At the PBEsol+DMFT level, hafnium magnesium titanium phosphide (HfMgTi2P2) (space group I4mm, tetragonal) shows a largest lasting moment of a d shell in the paramagnet of 0.216 μB, a largest instantaneous moment of a d shell of 1.653 μB and a mass enhancement of the quasiparticles of 1.138.

At the PBEsol+DMFT level, Sc3CoPt2 (space group P4/mmm) (+1.5% biaxial strain in the (001) plane, other dimensions held) shows a largest lasting moment of a d shell in the paramagnet of 0.547 μB, a largest instantaneous moment of a d shell of 1.533 μB and a mass enhancement of the quasiparticles of 1.547.

At the PBEsol+DMFT level, yttrium manganese iron silicide (Y2Mn3FeSi4) (space group P-4m2, tetragonal) shows a largest lasting moment of a d shell in the paramagnet of 2.010 μB and a largest instantaneous moment of a d shell of 2.593 μB.

According to PBEsol+DMFT, VTl2F4 (space group I4/mmm) has a largest lasting moment of a d shell in the paramagnet of 2.957 μB and a largest instantaneous moment of a d shell of 2.998 μB.

At the PBEsol+DMFT level, Hf3FeCo2 (space group P-3m1) (+4.5% shear strain between [11-20] and [1-100]) shows a largest lasting moment of a d shell in the paramagnet of 0.506 μB, a largest instantaneous moment of a d shell of 1.685 μB and a mass enhancement of the quasiparticles of 1.684.

At the PBEsol+DMFT level, Ni (space group Im-3m) shows a largest lasting moment of a d shell in the paramagnet of 0.369 μB, a largest instantaneous moment of a d shell of 1.039 μB and a mass enhancement of the quasiparticles of 2.423.

According to PBEsol+DMFT, calcium copper iron germanide (CaCuFeGe2) (space group I-4m2, tetragonal) (-1.2% biaxial strain in the (001) plane) (remark: not the ground state) has a largest lasting moment of a d shell in the paramagnet of 1.368 μB, a largest instantaneous moment of a d shell of 2.096 μB and a mass enhancement of the quasiparticles of 2.648.

At the PBEsol+DMFT level, Zr3NbMg2C2 (space group P-6m2) shows a largest lasting moment of a d shell in the paramagnet of 0.091 μB, a largest instantaneous moment of a d shell of 1.727 μB and a mass enhancement of the quasiparticles of 1.016.